Computed values

Crystal, Symmetry, Case, Functional, Remark, Result, experimental value
hexagonal CsGeSb, "P6₃mc, No. 186", in the unit cell of CsSnSb, MACE-MPA-0 (machine-learned potential), -, VRH shear modulus G 8.27 GPa; Hill Young's modulus E_H 17.69 GPa; C11 14.55 GPa; C12 -1.68 GPa; C13 2.85 GPa; C33 31.98 GPa, -
cubic HfLi₄Zn, "F4̄3m, No. 216", -, DFT (PBEsol), -, DOS near E_F (about ±0.2 eV) 0.364 states/eV per atom; VRH shear modulus G 20.49 GPa; Hill Young's modulus E_H 52.64 GPa; C11 67.06 GPa; C12 27.58 GPa; C44 21.01 GPa, -
tetragonal Ba₂RuPbS₆, "P4/mmm, No. 123", at a pressure of 4 GPa, PBEsol+DMFT, -, largest screened d-shell local moment in the paramagnetic phase 1.666 μ_B; largest instantaneous d-shell moment m_inst 2.131 μ_B, -
monoclinic Cd₂Hg₂ZnSe₃S₂, "Cm, No. 8", (100) in-plane biaxial strain of +1%, HSE06 hybrid DFT, -, d_max from Hg to its first coordination shell 2.682 Å; out-of-plane strain normal to (100) -1.004 %, -
trigonal CsKSnF₆, "P312, No. 149", -, SevenNet-l3i5 (machine-learned potential), -, wavenumber of the lowest-lying optical phonon at the Brillouin zone centre (negative if imaginary) 30.46 cm-1, -
monoclinic BaP₃, "P2₁/c, No. 14", -, HSE06 hybrid DFT, doubtful, conduction-band effective mass 0.68 m_0, -
tetragonal Ag₅Zn₄Al, "P4/mmm, No. 123", -, HSE12+SOC, -, computed band gap 0.00 eV, -
zinc-blende MgSe, -, -, HSE06 hybrid DFT, -, optical absorption threshold at 10 per micron 4.831 eV; optical reflectivity at a wavelength of 589 nm 13.06 %; refractive index at a wavelength of 589 nm 2.132; extinction coefficient at 589 nm 0.000; refractive index at a wavelength of 193 nm 2.939; extinction coefficient at 193 nm 1.688, "MgSe (rock salt, Fm-3m): refractive index 2.44 (at 589 nm)"
tetragonal CaRuC, "P4/nmm, No. 129", at a pressure of 1.5 GPa, HSE06 hybrid DFT, -, volume per atom 18.6 Å3/atom, -
orthorhombic SrSnO₃, "Imma, No. 74", (100) in-plane biaxial strain of -1%, DFT (PBEsol), -, median of the energy distribution of optical transitions 8.471 eV; energy relative to the unstrained structure 2.906 meV atom⁻¹; average in-plane stress (tensile positive) -3.299 GPa, -
trigonal WTiSi₃C₅, "P3m1, No. 156", -, r2SCAN meta-GGA, -, lattice constant a 3.130 Å; c-axis lattice parameter 13.47 Å; ρ 5.463 g/cc; average nearest-neighbor distance 1.922 Å, -
SrCaFe2O4, I4/mmm, -, PBEsol+DMFT, -, largest screened d-shell local moment in the paramagnetic phase 3.783 μ_B; largest instantaneous d-shell moment m_inst 3.830 μ_B, -
monoclinic MgAlInS₂Te₂, "C2, No. 5", -, PBEsol+D3(BJ), -, heat of formation -0.75 eV per atom, -
trigonal Sc₃Ni₂Cu, "P3̄m1, No. 164", -, r2SCAN meta-GGA, -, computed band gap 0.00 eV, -
tetragonal SrWO₄, "I4₁/amd, No. 141", in the unit cell of BaWO₄, HSE06 hybrid DFT, -, C33 76.01 GPa; C44 15.30 GPa; Poisson's ratio (Voigt–Reuss–Hill average) 0.263; longitudinal sound velocity v_l (polycrystalline) 3.174 km/s; transverse acoustic velocity v_T in polycrystalline form 1.800 km/s; θ_D from the mean sound velocity 221.8 K, -
cubic MoCl₃, "Pm3̄m, No. 221", at a pressure of 1 GPa, MS-PBEl, -, optical reflectivity at a wavelength of 589 nm 8.904 %; refractive index at a wavelength of 589 nm 0.580; extinction coefficient at 589 nm 0.223; refractive index at a wavelength of 193 nm 1.454, -
Sr2LuAsO6, C2/m, -, HSE06+BSE, doubtful, exciton binding energy (lowest direct state) 0.713 eV; refractive index at 589 nm including excitonic effects 2.005, -
tetragonal NiLi₈, "I4/mmm, No. 139", -, MACE-MPA-0 (machine-learned potential), -, bulk modulus B_0 23 GPa, -
rhombohedral Ba₄IrSe₆, "R3̄c, No. 167", -, DFT (PBEsol), -, volume per atom 29.0 Å3/atom, -
cubic ordered Zr₀.₇₅Ti₀.₂₅O₂, "P4̄3m, No. 215", -, WC, doubtful: it includes the strain energy of another functional's geometry, heat of formation -3.43 eV per atom, -
trigonal Mn₂Fe₃Al₄, "P3̄m1, No. 164", -, DFT (PBEsol), without LO-TO splitting, highest phonon wavenumber at q = 0 (without LO–TO splitting) 392 cm-1, -
orthorhombic HfSn₂, "Cmcm, No. 63", -, r2SCAN-L, -, DOS near E_F (about ±0.2 eV) 0.360 states/eV per atom, -
orthorhombic MgLaScO₄, "Aem2, No. 39", in the unit cell of MgLaLuO₄, r2SCAN meta-GGA, doubtful, direction-averaged hole mass m_h (harmonic mean) 2.427 m_0, -
rhombohedral IrCo₂PdGa₄, "R3̄m, No. 166", -, GAM, -, DOS near E_F (about ±0.2 eV) 0.337 states/eV per atom; spin polarization P close to the Fermi level -0.50 %; maximum local spin moment 0.953 μ_B, -